Calculated properties

Q: What does DFT (PBEsol) give for CoFe<sub>2</sub>ScC (P4/mmm)?
A: The volume is 10.7 Å³ per atom.

Q: What does r2SCAN meta-GGA give for ordered BeSn<sub>0.5</sub>Ge<sub>0.5</sub>Bi<sub>2</sub> (I-4)?
A: The volume is 29.5 Å³ per atom.

Task: estimate the DFT (PBEsol) result for CuGe<sub>4</sub>Se<sub>3</sub>Te<sub>2</sub> (I4mm) (under 2 GPa).
Answer: volume 21.4 Å³ per atom

Q: What does AM05 give for InHf<sub>2</sub>P (P6<sub>3</sub>/mmc)?
A: The density of states within about 0.2 eV of the Fermi level is 0.292 states/eV per atom.

Task: estimate the r²SCAN+SOC result for ordered Hf<sub>0.5</sub>Ti<sub>0.5</sub>Zr<sub>2</sub>Si<sub>2</sub> (P4/m) (+2% biaxial strain parallel to (001)).
Answer: volume 18.5 Å³ per atom

Task: estimate the r2SCAN meta-GGA result for Li<sub>2</sub>Ni<sub>9</sub>Fe (P4/mmm).
Answer: density 7.761 g/cm³, mean distance to the nearest neighbour 2.463 Å, lattice constant a 3.504 Å, lattice constant c 10.42 Å and mean distance from the Li site to its 12 nearest neighbours 2.471 Å

Q: What does B1WC give for GaBN2 (P-4m2) (-1% uniaxial strain along [110])?
A: The calculated band gap is 4.20 eV.

Task: estimate the revTPSS result for PdMoTi<sub>2</sub> (P4/mmm).
Answer: volume 15.4 Å³ per atom